Computed values

SrWO3 [Pm-3m]
functional: DFT (r2SCAN)
largest atomic magnetic moment: 0.55 Bohr magnetons
volume magnetization μ_0M: 0.00 T
unsigned degree of spin polarisation at E_F: 0.0 %
min(E_non-FM) − E_FM: -11 meV per magnetic atom

Sc2Cu [I4/mcm]
functional: DFT (r2SCAN)
largest atomic magnetic moment: 0.31 Bohr magnetons
volume magnetization μ_0M: 0.25 T
unsigned degree of spin polarisation at E_F: 15 %
min(E_non-FM) − E_FM: 33 meV per magnetic atom